Calculated properties

Formula  Symmetry  Case  Method  Result
Ag6F8Sr  R-3  substitutional O on the F site (O_{F}) (7-fold site), 1 in 24  DFT-LDA  total magnetic moment per cell 1 μ_B; maximum atom-resolved spin moment 0.255 μ_B
Cu2NiPt  I4/mmm  substitutional Zn on the Ni site (Zn_{Ni}), 1 in 8  r2SCAN meta-GGA  a 3.664 Å; cell parameter along the c axis 7.339 Å; average nearest-neighbor distance at the 12-coordinate dopant site 2.611 Å; change in cell volume per atom 0.664 %